r²SCAN+rVV10 run on single Mg adatom on clean TiN(100) (remark: the program warned about an electronic state) finished: shortest interatomic distance to N at the equilibrium adsorption site (lowest in energy) = 2.16 Å, height h at the preferred adsorption site, above the top atom of the clean surface = 2.16 Å, Bader charge at the most stable site = 0.43 e, absolute Hirshfeld spin moment of the adatom at its most stable site = 0.00 μB
r²SCAN+rVV10 run on isolated Ag adatom on single-layer hexagonal BN finished: shortest interatomic distance to N at the equilibrium adsorption site (lowest in energy) = 2.73 Å, height h at the preferred adsorption site, above the top atom of the clean surface = 2.72 Å, Bader charge at the most stable site = 0.00 e, absolute Hirshfeld spin moment of the adatom at its most stable site = 0.85 μB
rev-vdW-DF2 run on single B adatom on clean tetragonal W2N(001) (β-Mo2N structure) (remark: the surface is metastable, as it has a lower form) finished: shortest adatom–N bond length at the saddle point of the hop with the lowest activation energy = 2.05 Å, transition-state height above the clean surface's topmost atom, for the lowest-barrier hop = 1.22 Å, q_Bader at the saddle point of the easiest hop = -0.34 e, Hirshfeld spin moment (absolute value) of the diffusing adatom at the top of the lowest hopping barrier = 0.00 μB
r²SCAN+rVV10 run on single Bi adatom on clean GaN(10-10) finished: shortest interatomic distance to N at the equilibrium adsorption site (lowest in energy) = 2.28 Å, height h at the preferred adsorption site, above the top atom of the clean surface = 2.00 Å, Bader charge at the most stable site = 0.33 e, absolute Hirshfeld spin moment of the adatom at its most stable site = 0.85 μB